clean β-Si₃N₄(0001) surface, N atom (in C3H8N; bonded to 2 C, and to Si of the surface) of the adsorbed product of the step Hf(NEtMe)4 → Hf(NEtMe)3* + NEtMe*, coverage 0.67 per nm² | r2SCAN on r2SCAN+rVV10 geometries (remark: the surface is metastable, as it has a lower form; the product may have lower forms) | Bader charge of N (ground state): -1.55 e | Bader charge of N (with the core hole, counting its charge): -1.33 e | adsorbate's gain of Bader electrons with the core hole (which overstates the charge transfer): 0.19